First-principles data

rVV10 run on Mo2S2SeTe (P3m1), (0001)-plane biaxial strain: +0.5% (remark: doubtful: the gap is so narrow that the bands may be inverted) finished: m_h* (harmonic average over directions) = 0.898 m_e